Simulation summary

rVV10 predicts that a sheet of CdSn2S3 (#44) (2 layers) has a mean distance to the nearest neighbour of 2.658 Å, a height between the outermost atoms of 13.90 Å and a mean spacing of the layers of 8.435 Å.
PBEsol predicts that the (110) face of IrGe (#62) (4.5 Å film) has a mean distance to the nearest neighbour of 2.424 Å, a distance between the film's outermost nuclei of 3.386 Å and a shortest distance between two atoms of 2.376 Å.
PBEsol predicts that the (001) face of ScFe4Si2 (#136) (9.3 Å film) has a mean distance to the nearest neighbour of 2.364 Å, a distance between the film's outermost nuclei of 7.707 Å and a shortest distance between two atoms of 2.277 Å.
r2SCAN+D3(BJ) predicts that a sheet of TiSn4S5Se5 (#8) (1 layer) has a mean distance to the nearest neighbour of 2.567 Å, a height between the outermost atoms of 3.216 Å, a lattice constant a of 3.703 Å and a lattice constant b of 32.11 Å.
r2SCAN gives the (110) face of PtPd8As2 (#12) (11.5 Å film) a mean distance to the nearest neighbour of 2.460 Å, a distance between the film's outermost nuclei of 11.07 Å and a shortest distance between two atoms of 2.395 Å.
PBEsol predicts that the (10-10) face of Fe6Co5Ni (#164) (3.4 Å film) has a mean distance to the nearest neighbour of 2.254 Å, a distance between the film's outermost nuclei of 2.225 Å and a shortest distance between two atoms of 2.170 Å.
r2SCAN gives the (100) face of Pt2AuAg8 (#12) (7.0 Å film) a mean distance to the nearest neighbour of 2.734 Å, a distance between the film's outermost nuclei of 5.909 Å and a shortest distance between two atoms of 2.691 Å.
r2SCAN gives the (0001) face of MgCu2Zn4 (#166) (18.5 Å film) a mean distance to the nearest neighbour of 2.488 Å, a distance between the film's outermost nuclei of 17.89 Å and a shortest distance between two atoms of 2.454 Å.